Calculated properties

Crystal & Space group & Case & Functional & Remark & Surface energy [J/m2] & expt. \\
\hline
RhSn₂ & Fm3̄m & (311) slab, 11.4 Å slab & r2SCAN+SOC & doubtful: it includes the strain energy of another functional's geometry & 1.09 & - \\
LiSrBi & P4/nmm & (100) surface, 4.8 Å film & PET-OMAD-S (machine-learned potential) & - & 0.61 & - \\
MgCdTe₂ & Pmc2₁ & (110) slab, 7.9 Å slab & MACE-MPA-0+D3(BJ) (machine-learned potential) & - & 0.35 & - \\
barium zincate & Pna2₁ & (010) slab, 7.3 Å slab & DFT-r2SCAN & - & 0.59 & - \\
MgAg₃ZnGa & P2₁/m & (100) slab, 14.8 Å slab & DFT-r2SCAN & - & 1.01 & - \\
SrIrNiZn & R3m & (11-20) surface, 8.4 Å film & DFT-r2SCAN & - & 1.41 & - \\
CaPtGe & P2₁/c & (001) slab, 3.5 Å slab & DFT-PBEsol & - & 1.29 & - \\
Au₄Cu & I4/mmm & (101) slab, 11.3 Å slab & EAM (force field) & - & 1.62 & Cu0.2Au0.8 (alloy): mean surface energy 1.14 J/m² (1123 K) \\
Sc₃Zr & P4/mmm & (110) slab, 6.8 Å slab & vdW-DF2 & doubtful: it includes the strain energy of another functional's geometry & 1.15 & - \\
HfTiTaPd & P4mm & (110) slab, 6.8 Å slab & MACE-MPA-0 (machine-learned potential) & - & 1.77 & - \\
K₂CdSnS₄ & C2 & (100) slab, 10.6 Å slab & MACE-MPA-0 (machine-learned potential) & - & 0.24 & - \\
Na3As-type sodium phosphide & - & (101̄0) slab, 17.1 Å slab & DFT-r2SCAN & - & 0.93 & - \\
PtPd₄Ni₄ & I4/mmm & (100) slab, 8.0 Å slab & DFT-r2SCAN & doubtful: it includes the strain energy of another functional's geometry & 1.85 & - \\
MoRu₇ & P6̄m2 & (112̄0) slab, 6.8 Å slab & HISS & doubtful: it includes the strain energy of another functional's geometry & 3.64 & - \\
W₄Rh₅Zn & P4/mmm & (110) slab, 3.9 Å slab & DFT-r2SCAN & - & 2.88 & - \\
Ti₂RuB₂ & P4/mbm & (100) slab, 11.6 Å slab & SevenNet-l3i5 (machine-learned potential) & - & 2.71 & - \\